| Formula | Symmetry | Case | Functional | QTAIM charge of the Cd atom with the defect in the 0 charge state [e] |
|---|---|---|---|---|
| MgZnO2 | Pmc21 | Cd on Zn's site, an ordered alloy | r2SCAN | 1.17 |